Crystal, System, Method, Remark, Transition-state energy relative to the adsorbed state [eV], Energy of the transition state above the separated reactants [eV], ΔE‡_rev (adsorbed products) [eV]
"alpha-cristobalite SiO2 (101) surface, single silanol coverage 4.9 /nm²", "reaction O-ZnCl* + Sb(SiMe3)3 → O-Zn(Sb(SiMe3)2)* + SiMe3Cl (ligand swap with a co-reactant; following O-H* + ZnCl2 → O-ZnCl* + HCl; the grafted Zn is bonded to one O and one OH of the surface), A = 1.63 nm² per surface cell", RPBE//r2SCAN+rVV10, not checked against measurements; a lower path may exist, 1.24, 1.07, 1.13